First-principles data

According to harmonic transition-state theory on optB88-vdW//rev-vdW-DF2, the reaction NH3* → NH2* + H* on Ru(0001) precovered with 9.8 CO per nm² (1.02 nm² cell) (remark: the same calculation in rev-vdW-DF2 missed its lab check on clean surfaces' barriers; any barrier to entering the layer is left out) has a log₁₀ of the reaction probability per gas-surface collision at 300 °C, without blocking by the layer of -2.9.
According to r²SCAN on r²SCAN+rVV10 geometries, an N atom (bonded to 2 C and Si, and to La of the surface) of intact adsorbed SiMe3(NMe2) on adsorbate-free hexagonal La$_2$O$_3$(0001) (coverage 0.83 per nm²) has a ground-state Bader charge of N of -1.49 e.
According to DFT-r2SCAN, an O atom (bonded to 3 Ga; 2.80 Å from the defect) at an O vacancy (charge 0; the missing O was bonded to 2 Ga and 1 Zn; nearest metals Ga at 1.2 Å, Ga at 1.6 Å, Zn at 2.5 Å, Ga at 3.1 Å and Ga at 3.3 Å) in amorphous oxide of Ga and Zn in the atomic ratio 5:1 (remark: not checked against measurements; a learned potential made the glass; with the core hole its sign may differ) has an O 1s XPS binding energy shift (initial-state approximation) referenced to the mean of all O sites in the defect-free film of 0.62 eV and an initial-state O 1s core-level shift (CLS) from the same atom's binding energy in the pristine structure of -0.04 eV.
According to LAK ΔSCF on r²SCAN geometries, an In atom (neighbours O at 2.06, 2.08, 2.09, 2.20 and 2.29 Å; nearest metal In at 3.00 Å; 2.47 Å from the defect) at an O vacancy (charge +2; the missing O was bonded to 4 In; nearest metals In at 2.5 Å, In at 2.5 Å, In at 2.5 Å, In at 2.7 Å and In at 3.5 Å) in am-In$_2$O$_3$ (remark: not checked against measurements; a learned potential made the glass; without the cell's charged background, about 0.2 eV higher per unit of positive charge) has an In 3d core-level shift (CLS) from the mean In binding energy in the pristine film of 0.04 eV.
At the HSE06 on r²SCAN geometries level, an O atom (bonded to 4 Zn; 2.73 Å from the defect) at an O vacancy holding two H (charge +2; as one H on metal and a hydroxyl; the missing O was bonded to 4 Zn; nearest metals Zn at 1.8 Å, Zn at 1.9 Å, Zn at 2.1 Å, Zn at 2.4 Å and Zn at 3.4 Å) in amorphous Ga-Zn oxide (Ga:Zn = 1:2) (remark: such values missed their lab check; a learned potential made the glass) shows a NQCC C_Q for ¹⁷O of 3.69 MHz.
According to DFT-HSE06, C on O's site next to Ti on Zr's site in monoclinic ZrO2 in P21/c (charge +1, spin 1/2, on the O site with 3 Zr at a mean 2.09 Å, about C1 symmetry, nucleus: Zr with 7 O at 2.03 to 2.38 Å, 3.16 Å from the atom with the most spin) (remark: hardly checked against measurements for such a metal; this charge is never the stable one; the isotropic part lacks core polarization) has an anisotropic component (A∥ − A$_{iso}$)/2 of the ⁹¹Zr hyperfine tensor of -2.43 MHz.
At the DFT-r2SCAN level, the O-site N dopant in amorphous InGaZnO (In/Ga/Zn = 5/1/3) (at an O site originally bonded to Zn at 1.91 Å, Zn at 1.99 Å, In at 2.25 Å) (remark: a learned potential made the glass; not checked against measurements, and a related check on crystals missed; a single hole may be bound too weakly; one site in one model) shows a (+/0) CTL below the CBM of 0.06 eV and a (+/0) CTL above the VBM of 0.78 eV.
At the rev-vdW-DF2 level, an ordered monolayer of the carboxylic acid C7H6O2 (R-COOH → RCOO* + ½ H2, R = phenyl) on clean rhodium (111) surface (4.6 molecules per nm², 2 per cell) shows a mean number of surface anchoring bonds of 2 per molecule and a mean O_ads–Rh_surf bond length of 2.08 Å.
According to PBEsol ΔSCF on r²SCAN+rVV10 geometries, a C atom (in C9H24HfN3; bonded to 3 H and N; one of 3 alike) of the adsorbed product of the step Si-H* + Hf(NEtMe)4 → Si-Hf(NEtMe)3* + HNEtMe on hydrogen-passivated Si(111) surface with one H per outermost Si atom (coverage 0.87 per nm²) (remark: not checked against measurements; the product may have lower forms) has a C 1s CLS referenced to C bonded to 3 H and N in free Hf(NMeEt)4, average of 4 like atoms of -0.17 eV.
According to rev-vdW-DF2, SiH$_2$CH$_3$(ads) on NiSi$_2$(111) (Si-term., 7.8 CO/nm² preadsorbed) (1.15 nm² cell) (remark: the surface itself rearranges; the layer rearranges into a lower form than its reference; an adsorbed state may be short-lived; the layer has a lower arrangement that the search missed; the layer is metastable) has a minimum Si-Si bond length between adsorbate and surface of 2.36 Å, an intra-adsorbate C–H bond length of 1.10 Å, an intra-adsorbate C–Si bond length of 1.88 Å and an intra-adsorbate Si–H bond length of 1.50 Å.
At the DFT-PBEsol level, the band of the antisymmetric C-H stretch of CH3 bonded to O (4 modes per cell) at the reacting site after the step O-Hf(OMe)3* → O-HfH(OMe)2* + H2C=O (earlier: Hf(OMe)4 monomer binds at O-H and loses OMe as MeOH) on α-cristobalite SiO2(101) with 4.9 single silanols per nm² (1.6 nm² cell) (remark: not checked against measurements; another conformer than in r2SCAN+rVV10; the product may have lower forms) shows a per-cell infrared absorption intensity for light polarized normal to the surface of 28 km/mol.
At the DD-RSH-CAM level, the $\mathrm{Zn_{i}}$ defect in rock salt PbSe shows a Zn–Se nearest-neighbour bond length for charge +2 of 2.51 Å.